Computed values

Formula & Symmetry & Method & Result \\
\hline
PtTi & Pnma & r2SCAN meta-GGA & mean Bader basin volume (Ti) 9.7 Å³; mean Bader basin volume (Pt) 22.6 Å³ \\
CrCu₃Tl₂F₁₂ & C2/m & r2SCAN+U & mean Bader basin volume (Tl) 33.8 Å³; mean Bader basin volume (Cu) 8.9 Å³; mean Bader basin volume (Cr) 6.3 Å³; mean Bader basin volume (F) 14.2 Å³ \\
CsBr₃ (caesium tribromide) & Pnma & r2SCAN+rVV10 & mean Bader basin volume (Cs) 37.6 Å³; mean Bader basin volume (Br) 37.3 Å³ \\
AlYbCsTe₃ & Cmcm & r2SCAN+rVV10 & mean Bader basin volume (Cs) 39.8 Å³; mean Bader basin volume (Yb) 17.5 Å³; mean Bader basin volume (Al) 9.0 Å³; mean Bader basin volume (Te) 51.1 Å³ \\
ZrTi4Ga2 & Cmmm & r2SCAN meta-GGA & mean Bader basin volume (Zr) 17.1 Å³; mean Bader basin volume (Ti) 15.3 Å³; mean Bader basin volume (Ga) 22.9 Å³ \\
SrLa2SnN & P4/mmm & r2SCAN+rVV10 & mean Bader basin volume (Sr) 19.3 Å³; mean Bader basin volume (La) 24.9 Å³; mean Bader basin volume (Sn) 48.6 Å³; mean Bader basin volume (N) 16.2 Å³ \\
Y4Mg5 & I4/mmm & r2SCAN meta-GGA & mean Bader basin volume (Y) 25.6 Å³; mean Bader basin volume (Mg) 28.3 Å³ \\
SrLaCuOsO6 & P1 & r2SCAN+U & mean Bader basin volume (Sr) 15.6 Å³; mean Bader basin volume (La) 17.9 Å³; mean Bader basin volume (Cu) 8.7 Å³; mean Bader basin volume (Os) 10.4 Å³; mean Bader basin volume (O) 12.0 Å³ \\
IrLaBa₃O₆ & R-3c & r2SCAN meta-GGA & mean Bader basin volume (Ba) 23.2 Å³; mean Bader basin volume (La) 19.1 Å³; mean Bader basin volume (Ir) 13.3 Å³; mean Bader basin volume (O) 13.8 Å³ \\
Ag₃Mg₈Ba₃ & Immm & r2SCAN meta-GGA & mean Bader basin volume (Ba) 32.1 Å³; mean Bader basin volume (Mg) 21.6 Å³; mean Bader basin volume (Ag) 47.0 Å³ \\
ZnPd₂Ca₃ & Pnma & r2SCAN meta-GGA & mean Bader basin volume (Ca) 15.9 Å³; mean Bader basin volume (Pd) 38.5 Å³; mean Bader basin volume (Zn) 22.1 Å³ \\
Sc₂Y₃ & C2/c & r2SCAN meta-GGA & mean Bader basin volume (Y) 28.4 Å³; mean Bader basin volume (Sc) 32.2 Å³ \\